formula	system	method	remark	result
Ge(100)-(2×1) passivated with one H per dimer atom (two per dimer) at an adsorbed HCl coverage of 2.3 per nm²	removal of one surface atom as GeCl2(g), periodic surface cell, 1.28 nm² in area	r2SCAN+rVV10	not checked against measurements; a rebuilt layer, which a real surface needn't reach; an upper bound	minimum removal energy over the sites sampled, any ligands coming from the surface 2.75 eV
antipolar orthorhombic (Pbca) ZrO2 with Ce on 6.25% of the cation sites	clamped to the polar phase's (001) plane at +2% biaxial strain, in its own lowest orientation, one quasi-random Zr30Ce2O64 cell	r2SCAN+rVV10	-	effective CN of Ce 6.8; average bond length of Ce 2.279 angstrom; effective CN of Zr 6.8; average bond length of Zr 2.166 angstrom; effective CN of O 3.4; average bond length of O 2.168 angstrom
gaseous Co(CO)2(py)	name: dicarbonyl(pyridine)cobalt	ωB97M-V//ωB97X-D3(BJ)	not checked against measurements; a ground state's spin is unsure; spin-contaminated	adiabatic electron affinity 0.62 eV
theta-Al2O3	O vacancy next to H at an interstitial site (V(O)–H(i)), charge 0, spin 1/2, on the O site with 3 Al at a mean 1.79 Å, about Cs symmetry, nucleus: Al with 6 O at 1.85 to 2.00 Å, 3.25 Å from the atom with the most spin, mean of 2 alike	r2SCAN on HSE06 geometries	this charge is never the stable one; the isotropic part lacks core polarization	²⁷Al isotropic hyperfine coupling constant 18.4 MHz; axial part b of the aluminum-27 hyperfine interaction (A∥ = A_iso + 2b) 1.20 MHz
gas-phase ion-pair formation e⁻ + AsMe2(tBu) → AsMe2⁻ + tBu⁺ + e⁻	-	B2GP-PLYP-D3(BJ)//ωB97X-D3(BJ)	not checked against measurements	thermodynamic threshold (T = 0 K) 8.54 eV
pristine (10-10)-oriented slab of wurtzite-phase ZnO	surface O atom (bonded to 2 Zn, and to Al of the adsorbate; 0.1 Å above the adsorbate-free surface's top heavy atom) beside the adsorbed product of the step AlMe2* → AlMe* + Me* (earlier: AlMe3 monomer dissociates at its bond to Me), coverage 0.75 × 10¹⁴ cm⁻²	r2SCAN ΔSCF on r2SCAN+rVV10 geometries	its lab check passed, but had no case like this; the product may have lower forms	binding energy Eb of the oxygen 1s level with respect to the vacuum level of the surface without adsorbates (calibrated to one measured line) 535.24 eV; binding energy offset of the oxygen 1s photoemission peak from the substrate's own peak -0.23 eV; initial-state part of BE(O 1s) − BE(substrate O 1s) -0.72 eV; final-state contribution to the O 1s core-level shift relative to the substrate peak 0.49 eV
an N vacancy with added Cl near the interface of Si3N4 on Si(001)	0.1 Å into the Si from interface 1	HISS	one site in one model; a metastable level in HSE06; the defect moves or rebonds away from this site; includes a wider rearrangement of the stack; the same calculation in HSE06 missed its lab check	(+1/0) charge transition level above the Si VBM 0.18 eV
β-Si3N4(0001) (NH2: 6.0 nm⁻², NH: 6.0 nm⁻²)	etch step (*N)2SiF2 + CHF3(g) → (*N)SiF3 + *N(CHF2) (CHF3 breaking the Si-N back bond; once the site has reacted with 1 HF; the site also has a dative bond to *NH2), simulation box with 1.50 nm² in-plane area	RPBE//r2SCAN+rVV10	not checked against measurements; other bonds change too	relative energy of the product at the best site found (separated reactants as zero) 1.35 eV